DFT results

Co (P63/mmc), cleavage through a sheet of Ga on Co sites in the (0001) plane, 4.78 Ga per nm² or 1 per 4 primitive cells of the plane, neutral cell, cut between atomic planes 1.98 Å apart | r²SCAN on rescaled PBEsol geometries (remark: not checked against measurements) | change in the rigid work of separation per Ga atom (from the pure crystal's): -0.89 eV | peak traction (in rigid separation, estimated at PBEsol's peak opening): 29.9 GPa | relative change in the peak traction (from the pure crystal's, estimated at PBEsol's peak opening): -13.9 %